La4RuZn3 (Fmmm, orthorhombic); BLYP; mean density of states in a window of roughly ±0.4 eV centred on E_F: 0.797 states/eV per atom
Sc5GaN6 (C2/m, monoclinic); HSEsol; theoretical band gap: 1.41 eV
AlB3P2As2 (P3m1, trigonal), (11-20) surface, 6.7 Å thick layer; HSE06 hybrid DFT; electron affinity: 4.04 eV
Zr2Ir3Ni3 (Pmmm, orthorhombic), Fe dopant on an Ir site (Fe_Ir) (site 3 of 3), 16.7% Fe-doped; HSE06 hybrid DFT; mean density of states in a window of roughly ±0.4 eV centred on E_F: 0.197 states/eV per atom; electron spin polarization in an energy window around E_F: -43.20 %; net spin magnetic moment per cell: 5.98 μB; largest atomic spin magnetic moment: 3.236 μB